[PBEsol on HSE06 geometries] 4H-SiC (space group P63mc), F on C's site next to Ga on Si's site, 4H polytype, charge +1, spin 1/2, on the hexagonal site of Si and the quasi-cubic site of C, about C1 symmetry, nucleus: Si with 4 C at 1.88 to 1.89 Å, 2.91 Å from the atom with the most spin (remark: this charge is never the stable one; the isotropic part lacks core polarization): isotropic ²⁹Si hyperfine coupling a = -29.0 MHz, axial ²⁹Si hyperfine coupling b (A∥ = a + 2b) = -1.68 MHz
[DD-PBE0 on HSE06 geometries] diamond cubic Si (space group Fd-3m), As on Si's site next to S on Si's site, charge 0, spin 1/2, about Cs symmetry, nucleus: Si with 4 Si at 2.35 to 2.36 Å, 3.84 Å from the atom with the most spin, mean of 2 alike (remark: the cell is far too small for this state; the isotropic part lacks core polarization): isotropic ²⁹Si hyperfine coupling a = -18.1 MHz, axial ²⁹Si hyperfine coupling b (A∥ = a + 2b) = -0.62 MHz